Computed values

formula & system & method & vertical rise Δz of W at 139.83 fs [Å] & vertical rise Δz of W at 184.65 fs [Å] & vertical rise Δz of W at 244.14 fs [Å] & vertical rise Δz of W at 313.14 fs [Å] \\
\hline
(2×1) O overlayer of 0.5 ML coverage on W(110), O in threefold hollows & recoil ejection of W from the surface, kick along the outward normal to the W atom, which has 10 W-W and 2 W-O bonds to the surface and lies 1.14 Å below the highest atom, 1.13 nm² cell at 0 K, one trajectory after a recoil of 14.23 eV & r2SCAN molecular dynamics & 3.52 & 4.01 & 4.51 & 5.01 \\